Computed values

| Formula | Symmetry | System | Method | Calculated band-gap energy [eV] |
|---|---|---|---|---|
| CuZnOS | P3m1, trigonal | - | DFT-LDA | 0.0 |
| Ti2TaMn (110) | P4/mmm, tetragonal | 4.2 Å film | HSE06 hybrid DFT | 0.0 |
| perovskite LaInO3 | - | - | AM05 | 2.8 |
| InSb2Se (100) | P-1, triclinic | 8.0 Å film | DFT-LDA | 0.4 |
| NbVSi (001) | Pnma, orthorhombic | 15.7 Å film | r2SCAN meta-GGA | 0.0 |
| In3GaAl4Sb7As | Pm | - | evGW0@r²SCAN | 0.8 |
| HfZrCS | R3m | (11-20) surface, 5.0 Å film | r²SCAN+rVV10 | 0.0 |
| Hf3TiBi2P2 (11-20) | P3m1, trigonal | 7.5 Å film | DFT (PBEsol) | 0.0 |